First-principles data

According to r²SCAN, In4SnBi (Pmma) has a ⟨V_Bader⟩(In) of 26.2 Å3, a ⟨V_Bader⟩(Sn) of 29.9 Å3 and a ⟨V_Bader⟩(Bi) of 33.3 Å3.
At the r²SCAN level, Mg2Ru2Si (P4/mbm) shows a ⟨V_Bader⟩(Mg) of 6.0 Å3, a ⟨V_Bader⟩(Ru) of 26.0 Å3 and a ⟨V_Bader⟩(Si) of 16.1 Å3.